Within r2SCAN meta-GGA, an O atom (bonded to 3 Ga; 3.17 Å from the defect) at interstitial H (charge -1; as a hydroxyl; nearest metals Ga at 2.4 Å, Zn at 2.4 Å, Zn at 2.5 Å, Ga at 3.0 Å and Ga at 3.4 Å) in amorphous Ga-Zn-O with Ga:Zn = 2:1 (remark: not checked against measurements; a learned potential made the glass; metals trap two of the electrons; includes a lasting rearrangement of the glass; without the cell's charged background, about 0.2 eV higher per unit of positive charge; with the core hole its sign may differ) is found to have an O 1s binding energy shift in the initial-state approximation, relative to the O mean in the pristine film of 0.59 eV and an initial-state O 1s core-level binding energy shift relative to the same atom in the defect-free structure of 0.29 eV.
Within r2SCAN meta-GGA, an O atom (bonded to 1 In, 2 Ga and 1 Zn; 3.87 Å from the defect) at interstitial H (charge -1; as a hydroxyl; nearest metals Zn at 2.4 Å, Ga at 2.6 Å, Zn at 2.6 Å, Ga at 2.7 Å and Zn at 2.8 Å) in amorphous oxide with a metal composition of In:Ga:Zn = 1:1:4 (remark: not checked against measurements; a learned potential made the glass; the structure isn't a minimum in HSE06; it may ionize in a larger cell; metals trap two of the electrons, and in HSE06 such forms are almost never as stable as charge +1; includes a lasting rearrangement of the glass; without the cell's charged background, about 0.2 eV higher per unit of positive charge; with the core hole its sign may differ) is found to have an O 1s binding energy shift in the initial-state approximation, relative to the O mean in the pristine film of 0.18 eV and an initial-state O 1s core-level binding energy shift relative to the same atom in the defect-free structure of -0.42 eV.